DFT results

Substitutional Si on the Ge site in La₁₀Ge₃As₃ (P6̄2m, No. 189) (1 of 6 replaced) was studied in r²SCAN, where its ΔE_sub equals 0.5 eV.

The (001) surface of ScGe (Pnma) (10.8 Å film) was studied in r²SCAN, where its E_vac − E_F equals 3.8 eV.

Zr substituting for In in Ba3In2O6 (I4/mmm) (1 in 6) was studied in r²SCAN, where its unit-cell edge length a equals 4.233 Å, its lattice constant c equals 21.49 Å, its average bond length at the dopant site (5 nearest neighbors) equals 2.050 Å and its relative change in volume per atom equals 0.683 %.

Within r²SCAN, Cu₂Ag₂Co (I4/mmm, No. 139) is found to have a ΔH_f of 0.1 eV per atom.

Within PBEsol, substitutional Pd on the Pt site (site 1 of 2) in Pt₃Rh (P4/mmm, No. 123) (biaxial ε_∥ = +2.4% on (001), doping level 1/24) is found to have a ΔE_sub of 0.0 eV.

Within r²SCAN, the (112̄0) Zn₂TlRbSb₂ surface (P3̄m1, No. 164) (film 4.5 angstroms in thickness) is found to have a mean distance to the closest neighbouring atom of 2.769 Å, a vertical distance between the film's topmost and bottommost nuclei of 3.177 Å and a min. internuclear distance of 2.495 Å.

Within PET-OMat-S (machine-learned potential), substitutional Hf on the Nb site in Mo₃Nb₂Ti (P4/mmm, No. 123) (1 of 8 replaced) is found to have a ΔE_sub of 0.3 eV.

Within LDA, substitutional Cd on the Ga site (site 2 of 3) in Ga₆SbAs₅ (P31m, No. 157) (1 of 18 replaced) (remark: doubtful: it includes the strain energy of another functional's geometry) is found to have a ΔE_sub of 0.8 eV.

The (001) surface of TiMoSi (Pnma) (8.0 Å film) was studied in HISS, where its density of states within about 0.2 eV of the Fermi energy equals 0.369 states/eV per atom.

The (110) surface of Fe5Pt2Pd2Ni (P4mm) (5.6 Å film) was studied in r²SCAN, where its calculated energy band gap equals 0.0 eV.

the (010) Ag₃BrI₂ surface (Imm2, No. 44) (film 13.5 angstroms in thickness) was studied in r²SCAN, where its calculated energy band gap equals 2.0 eV.

Within rev-vdW-DF2, Hf substituting for Sc (next to 10 Cu and 8 Ni) in Sc2Ni5Cu5 (Pmmm) (1 in 4) is found to have a density of states within about 0.4 eV of the Fermi energy of 0.720 states/eV per atom.

A neutral native Se interstitial in InAgSe₂O₈ (C2/m, No. 12) (supercell size: 36 atoms, reference: pure elements) was studied in r2SCAN+rVV10, where its energy of formation equals 1.5 eV.

Within PBEsol, Ba2Pt6GaAs (R-3m) is found to have a cell volume per atom of 21 Å^3/atom.

Neutral antisite Ga on the La sublattice in Ga₂Zr₂La (I4/mmm, No. 139) (supercell size: 25 atoms, reference: pure elements) was studied in r²SCAN, where its energy of formation equals 3.4 eV.

Substitutional Bi on the Sb site in AuSb (R3̄m, No. 166) (1 of 14 replaced) was studied in vdW-DF, where its density of states within about 0.4 eV of the Fermi energy equals 0.457 states/eV per atom.

Within HSE06, Y₂SrTe₄ (Cmcm, No. 63) is found to have a unit-cell edge length a of 4.407 Å, a length of lattice vector b of 14.43 Å, a lattice constant c of 15.16 Å, a D_calc of 5.343 g/cm^3, a mean distance to the closest neighbouring atom of 3.068 Å and a min. internuclear distance of 2.997 Å.

the (100) K₄H₃F surface (I4/mmm, No. 139) (film 5.5 angstroms in thickness) was studied in HSE06, where its E_vac − E_CBM equals 0.6 eV.

A 2D form of PdPtSe₄ (C2/m, No. 12) (1L) was studied in PBEsol+DMFT, where its largest long-lived d-shell local moment in the paramagnetic state equals 0.000 μB and its highest instantaneous on-site magnetic moment of the d electrons equals 0.978 μB.

Within MS2, a neutral Au vacancy (site 4 of 5) in Au14AgAl (P4/mmm) (32-atom cell) is found to have a density of states within about 0.4 eV of the Fermi energy of 0.306 states/eV per atom.

Al₆FeY₂ (Fm3̄m, No. 225) was studied in HSE06 (remark: doubtful), where its magnetization M equals 0.3 Bohr magnetons per atom.

Within LDA, the (110) NiPt₃ surface (Pmmm, No. 47) (film 6.6 angstroms in thickness) is found to have an E_vac − E_F of 5.8 eV.

AgC2N2H4S (P-1) was studied in PBEsol, where its unit-cell edge length a equals 6.006 Å, its length of lattice vector b equals 6.282 Å and its lattice constant c equals 7.069 Å.

Within HSE06, Sn₃Y₂La₃ (P6₃/mcm, No. 193) is found to have a density of states within about 0.4 eV of the Fermi energy of 0.688 states/eV per atom.

Within PBEsol+DMFT, Pd₇Fe (Fm3̄m, No. 225) is found to have a largest long-lived d-shell local moment in the paramagnetic state of 3.172 μB and a highest instantaneous on-site magnetic moment of the d electrons of 3.259 μB.

Substitutional Pb on the Y site in In₃Sc₃Y₂N₈ (C2/m, No. 12) (1 of 4 replaced) was studied in r²SCAN, where its unit-cell edge length a equals 10.40 Å, its length of lattice vector b equals 4.690 Å, its lattice constant c equals 9.407 Å, its average bond length at the dopant site (6 nearest neighbors) equals 2.421 Å and its relative change in volume per atom equals 0.773 %.

Within r²SCAN, InSbNb₂O₈ (C2, No. 5) is found to have a direction-averaged hole mass m_h (harmonic mean) of 1.189 m₀.

A thin film exposing the (101̄0) face of Sn₂In₃PtY₃ (film thickness ~13 Å, plane indexed on the ordered lattice) was studied in r²SCAN, where its E_vac − E_F equals 3.5 eV.

Within AM05, a neutral O vacancy defect in lithium peroxide (LiO) (P4₂/mnm, No. 136) (supercell size: 32 atoms, chemical potential limit: Li-rich) (remark: doubtful: it includes the strain energy of another functional's geometry) is found to have an energy of formation of -2.2 eV.

A neutral Mg vacancy defect (20-fold site) in Al₇Ag₂Mg₃ (R3̄m, No. 166) (supercell size: 48 atoms, reference: pure elements) was studied in LDA (remark: doubtful: it includes the strain energy of another functional's geometry), where its energy of formation equals 1.1 eV.

Within HSE06, the (010) surface of NaCoNi2O6 (C2/m) (12.5 Å film) is found to have a maximum site-projected spin moment of 0.859 μB.

Within HSE06, Pb₆S₅Te (P2/m, No. 10) is found to have a unit-cell edge length a of 7.419 Å, a length of lattice vector b of 4.286 Å, a lattice constant c of 10.51 Å, a D_calc of 7.609 g/cm^3, a mean distance to the closest neighbouring atom of 2.995 Å and a β angle of the conventional unit cell of 90.07 deg.